Computed values

ordered Mg₀.₂₅Cd₀.₇₅Se₀.₂₅Te₀.₂₅S₀.₅ (space group Amm2, no. 38)
functional: LDA
remark: doubtful
⟨ε_∞⟩: 6.908
long-wavelength index of refraction (isotropic average): 2.628

ordered In₀.₅Al₀.₂₅Ga₀.₂₅S₀.₂₅Se₀.₇₅ (space group Cm, no. 8)
functional: r2SCAN+D3(BJ)
volume per atom: 26.1 Å³ per atom